Simulation summary

- CsKAs2F8 (C2): DFT (r2SCAN) mean interatomic distance between cesium and its 10 nearest neighbouring atoms 3.188 angstrom, mean interatomic distance between potassium and its 10 nearest neighbouring atoms 3.003 angstrom
- CsNaCdO2 (C2/c): DFT (PBEsol) mean interatomic distance between cesium and its 10 nearest neighbouring atoms 3.262 angstrom